Computed values

[rigid-ion Morse (force field)] alpha-quartz GeO2 (P3221), (0001) surface, 5.7 Å film: surface energy = 2.29 J/m²
[GGA-PBEsol] PtAl4(110) slab (I4/m), 4.4 Å thick layer: average nearest-neighbour interatomic distance = 2.611 Å, film thickness (nucleus to nucleus) = 3.196 Å, minimum interatomic distance = 2.608 Å
[r²SCAN+rVV10] VMoO2 (P-3m1), Mn substituting for Mo, 25% Mn (remark: doubtful): near-Fermi-level density of states (DOS, window half-width ≈ 0.4 eV) = 0.401 states/eV per atom, spin polarization near the Fermi level = 8.31 %, total spin magnetic moment of the cell = 0.101 μB, maximum spin magnetic moment on a single atom = 3.978 μB
[GGA-PBE] TiO2(B) (C2/m), (100) face, 17.6 Å thick layer: surface energy = 0.73 J/m²; vs expt.: TiO2 (rutile, P42/mnm): mean surface energy 2.2 J/m² (anhydrous surface)
[GGA-PBE] TiPtSe2Te2 (P3m1), bismuth substitutional on tellurium (site 2 of 4), doped with 25% bismuth: near-Fermi-level density of states (DOS, window half-width ≈ 0.4 eV) = 0.466 states/eV per atom
[GGA-PBEsol] Y2O3(0001) slab (R-3c), 14.9 Å thick layer: E_vac − E_CBM = 1.09 eV; vs expt.: Y2O3 (Ia-3): electron affinity 1.84 eV
[r²SCAN] Sn2Sb2Se5 (Cm), (010) surface, 11.8 Å film (remark: doubtful: it includes the strain energy of another functional's geometry): surface energy = 0.07 J/m²
[r²SCAN+SOC] LiRh2Si2 (P4/mbm), neutral rhodium monovacancy, 30-atom supercell, referenced to the pure elements (remark: doubtful: it includes the strain energy of another functional's geometry): formation energy = 2.45 eV
[GGA-PBEsol] MgZn5O6 (P3m1), Ga substituting for Zn (site 4 of 5), 20% Ga: length of lattice vector a = 3.271 Å, cell parameter along the c axis = 15.72 Å, average of the 4 shortest interatomic distances from the doping site = 1.971 Å, change in cell volume per atom = 2.316 %
[HSE06@PBE] SnSi2O6 (C2): calculated largest E_g near the Fermi energy = 5.235 eV, calculated energy separation between the highest filled and lowest empty states = 5.235 eV
[DFT-LDA] MgZnSi2O6 (R3), antimony substitutional on silicon (site 1 of 2), 1 in every 8 substituted: total spin magnetic moment of the cell = 0.925 μB, maximum spin magnetic moment on a single atom = 0.229 μB
[PBE+D3(BJ)] In4GaSb4P (Imm2): near-Fermi-level density of states (DOS, window half-width ≈ 0.4 eV) = 0.064 states/eV per atom